Calculations on SiC(111)B (F-43m) covered by Be2C(111) with r²SCAN+rVV10 with HSE06 band edges yield a VBM of Be2C relative to SiC of 2.05 eV and a CBM of Be2C relative to SiC of 1.74 eV.
Calculations on I-4 ZnIn2Se4(100) on Fd-3m Si(110), fit 2 with r²SCAN+rVV10 with HSE06 band edges yield a VBM of ZnIn2Se4 relative to Si of -0.690 eV and a CBM of ZnIn2Se4 relative to Si of 0.0107 eV.
With r²SCAN+rVV10 with HSE06 band edges, we obtain for LaOF(100) covered by Mg3NF3(100), fit 2 a VBM of Mg3NF3 relative to LaOF of 1.18 eV and a CBM of Mg3NF3 relative to LaOF of 0.269 eV.
With r²SCAN+rVV10 with HSE06 band edges, we obtain for trigonal SiO2(01-11) covered by Li3NbO4(110) a VBM of Li3NbO4 relative to SiO2 of 0.866 eV and a CBM of Li3NbO4 relative to SiO2 of -1.51 eV.
Calculations on BiInO3(110) covered by InN(11-20) with r²SCAN+rVV10 with HSE06 band edges yield a VBM of InN relative to BiInO3 of 0.287 eV and a CBM of InN relative to BiInO3 of -2.87 eV.
Calculations on I4/mmm Ba3In2O6(001) on F-43m GaAs(100) with r²SCAN+rVV10 with HSE06 band edges yield a VBM of Ba3In2O6 relative to GaAs of -2.10 eV and a CBM of Ba3In2O6 relative to GaAs of -1.29 eV.
With r²SCAN+rVV10 with HSE06 band edges, we obtain for P-3m1 Mg3Sb2(01-11) on P63/mmc Li3As(10-11), fit 4 a VBM of Mg3Sb2 relative to Li3As of 0.509 eV and a CBM of Mg3Sb2 relative to Li3As of -0.0547 eV.
Calculations on triclinic HfZrO4(101) [baddeleyite (-101)] covered by monoclinic HfO2(10-1) with r²SCAN+rVV10 with HSE06 band edges yield a VBM of HfO2 relative to HfZrO4 of -0.000349 eV and a CBM of HfO2 relative to HfZrO4 of 0.297 eV.
Calculations on ThO2(111) covered by Si(111), fit 3 with r²SCAN+rVV10 with HSE06 band edges yield a VBM of Si relative to ThO2 of 3.18 eV and a CBM of Si relative to ThO2 of -1.74 eV.
With r²SCAN+rVV10 with HSE06 band edges, we obtain for YCuO2(11-20) covered by Zr2N2S(0001) a VBM of Zr2N2S relative to YCuO2 of 1.22 eV and a CBM of Zr2N2S relative to YCuO2 of -1.28 eV.
With r²SCAN+rVV10 with HSE06 band edges, we obtain for orthorhombic SrZrO3(101) covered by Cu2ZnGeTe4(001) a VBM of Cu2ZnGeTe4 relative to SrZrO3 of 2.54 eV and a CBM of Cu2ZnGeTe4 relative to SrZrO3 of -2.37 eV.
With r²SCAN+rVV10 with HSE06 band edges, we obtain for NaI(100) covered by SnS2(0001) a VBM of SnS2 relative to NaI of -1.21 eV and a CBM of SnS2 relative to NaI of -3.39 eV.
Calculations on TaON(11-1) covered by monoclinic ZrO2(11-1) with r²SCAN+rVV10 with HSE06 band edges yield a VBM of ZrO2 relative to TaON of -1.18 eV and a CBM of ZrO2 relative to TaON of 0.945 eV.
With r²SCAN+rVV10 with HSE06 band edges, we obtain for Ba3P2O8(0001) covered by Li2O(111) a VBM of Li2O relative to Ba3P2O8 of 1.27 eV and a CBM of Li2O relative to Ba3P2O8 of 0.882 eV.
Calculations on InP(111)B covered by KGa3(110) with r²SCAN+rVV10 with HSE06 band edges yield a VBM of KGa3 relative to InP of 0.826 eV and a CBM of KGa3 relative to InP of -0.0372 eV.
With r²SCAN+rVV10 with HSE06 band edges, we obtain for Ba2ZrS4(001) covered by KF(100) a VBM of KF relative to Ba2ZrS4 of -4.28 eV and a CBM of KF relative to Ba2ZrS4 of 2.76 eV.